DFT results

HSE predicts that monoclinic Bi$_{2}$InTe$_{2}$Se$_{2}$Cl (space group Cm) (remark: doubtful: it includes the strain energy of another functional's geometry) has an energy relative to the composition-weighted average of Bi$_{2}$InSe$_{4}$Cl and Bi$_{2}$InTe$_{4}$Cl in their C2/m forms of 21.99 meV per atom.

TM predicts that monoclinic InAlPSb (space group Pm) (remark: doubtful) has a reciprocal of the direction-averaged inverse hole effective mass of 0.378 m₀.